- theta-TaN (space group P-6m2): r2SCAN D(E) averaged from about 0.2 eV below to about 0.2 eV above E<sub>F</sub> 0.029 states/eV per atom
- orthorhombic In<sub>2</sub>Se (space group Pnnm): BEEF-vdW (remark: doubtful: it includes the strain energy of another functional's geometry) ΔE<sub>f</sub> -0.22 eV per atom
- tetragonal Mg<sub>2</sub>SnSiN<sub>4</sub> (space group I-42m), ε_[001] = +0.5%, uniaxial: vdW-DF2 E<sub>onset</sub> (α = 10 μm⁻¹) 3.474 eV, reflectance (589 nm) 18.58 %, 589 nm refractive index 2.514, imaginary part of the refractive index at 589 nm 0.051, 193 nm refractive index 2.350, imaginary part of the refractive index at 193 nm 0.965
- InCuO (space group P21/m): PBEsol D(E) averaged from about 0.4 eV below to about 0.4 eV above E<sub>F</sub> 0.180 states/eV per atom
- trigonal Hf<sub>3</sub>S<sub>2</sub>Te<sub>4</sub> (space group P3m1): rev-vdW-DF2 mean atomic volume 27.2 A^3/atom
- triclinic MgAg<sub>2</sub>SiTe<sub>3</sub>S (space group P1): PET-OMat-S (machine-learned potential) G<sub>VRH</sub> 13.23 GPa, VRH Young's modulus 35.59 GPa, VRH Poisson's ratio 0.345, longitudinal sound speed in the polycrystalline material 3.391 km/s, polycrystalline transverse sound velocity 1.650 km/s, Debye temperature from elastic constants 179.3 K
- monoclinic Zr<sub>2</sub>NiS<sub>4</sub> (space group Cm), ε_[010] = -3%, uniaxial: GFN1-xTB (tight binding) (remark: doubtful: it relaxed to a cell whose proportions differ from the given one's by over 8%) mean atomic volume 20.3 A^3/atom
- orthorhombic Ca<sub>2</sub>ZnO<sub>3</sub> (space group Immm): HSE06 mean atomic volume 12.4 A^3/atom
- tetragonal Au<sub>2</sub>ScAsSe<sub>4</sub> (space group I-4): PBEsol harmonic average of the effective mass of holes over crystal directions 0.602 m_0
- Pt2PdSi2 (space group P4/mbm): PET-OMat-S (machine-learned potential) ΔE<sub>f</sub> -0.50 eV per atom
- tetragonal LuMn<sub>2</sub>Al<sub>5</sub> (space group I4/mmm): PBEsol magnetic moment per atom 0.00 Bohr magnetons per atom
- trigonal AuCuIn<sub>2</sub>Si<sub>4</sub> (space group P3m1): PET-MAD-S 1.6 (machine-learned potential) minimum optical phonon frequency ω<sub>min</sub> at the Γ point (imaginary modes negative) 29.84 cm^-1
- monoclinic P<sub>2</sub>TeO<sub>8</sub> (space group C2/m): rVV10 (remark: doubtful: it relaxed to a cell whose proportions differ from the given one's by over 8%) harmonic average of the effective mass of holes over crystal directions 4.387 m_0
- orthorhombic TaCo<sub>6</sub>Ag<sub>5</sub> (space group Cmmm): PBEsol magnetic moment per atom 0.58 Bohr magnetons per atom
- MnSnS4 (space group P2/m), spins alternating (010) planes: BEEF-vdW largest atomic spin magnetic moment 2.945 μB
- Mo4Co2NiAg (space group Pmm2): PBEsol D(E) averaged from about 0.4 eV below to about 0.4 eV above E<sub>F</sub> 0.877 states/eV per atom